First-principles data

With evGW@r2SCAN, we obtain for ordered Al<sub>0.25</sub>Ga<sub>0.75</sub>SCl in Cm a calculated band gap E<sub>g</sub> of 6.25 eV.

With SOGGA11, we obtain for CeYAg<sub>4</sub>In<sub>2</sub> intermetallic in P4/mmm (remark: doubtful) an electronic DOS in a window of about ±0.2 eV centered on the Fermi energy of 1.090 states/eV per atom and a maximum local spin moment of 0.573 Bohr magnetons.